mBEEF predicts that RuCaBa2S6 (I4/m, #87) has a computed minimum vertical band gap of 0.870 eV.

B1WC predicts that WZnS4 (C2/c, #15) has a computed minimum vertical band gap of 0.498 eV.

revPBE0 gives RaP2O6 (P-31m, #162) a computed minimum vertical band gap of 7.302 eV.

HSE06 hybrid DFT gives Sn3As4 (P-43m, #215) a computed minimum vertical band gap of 1.123 eV.

HSE06 hybrid DFT gives SrO2 (Immm, #71) (uniaxial [100] strain of +1%) a computed minimum vertical band gap of 4.420 eV, a strain energy per atom of 0.389 meV atom⁻¹ and a tension-positive uniaxial stress of 0.839 GPa.

GW (G₀W₀@r2SCAN) predicts that SrCd4O5 (I4/m, #87) has a computed minimum vertical band gap of 1.948 eV.

HSE06 hybrid DFT predicts that SnO (Pmn21, #31) (-2% (001) biaxial strain) has a computed minimum vertical band gap of 2.533 eV. As measured, unstrained SnO (P4/nmm) has a smallest direct gap of 2.27 eV.

r2SCAN0 gives BeMgSn2As4 (I-42m) a computed minimum vertical band gap of 1.759 eV.

MVS predicts that GaIn3P3As (Cm, #8) has a computed minimum vertical band gap of 1.570 eV.

revPBE0 predicts that LiK2P (R3m, #160) has a computed minimum vertical band gap of 1.242 eV.

BLYP+D3(BJ) predicts that ordered In0.4Al0.6Sb (Imm2, #44) has a computed minimum vertical band gap of 0.683 eV.

HISS gives In4Sb3P (Cm) (+1% uniaxial strain along [001]) a computed minimum vertical band gap of 0.336 eV, a strain energy per atom of 0.928 meV atom⁻¹ and a tension-positive uniaxial stress of 0.857 GPa.

HSE06 hybrid DFT gives InAl3N4 (P3m1) (at 16 GPa) a computed minimum vertical band gap of 2.770 eV.

rSCAN gives SnAl4SiTe2 (I-4, #82) a computed minimum vertical band gap of 1.263 eV.

GGA-PBEsol predicts that SnCa2Te3 (P-3m1, #164) has a computed minimum vertical band gap of 1.180 eV.

r2SCAN meta-GGA gives Mg2NaRbAs2 (P4mm, #99) (constrained to the KNaMg2As2 lattice) a computed minimum vertical band gap of 1.578 eV.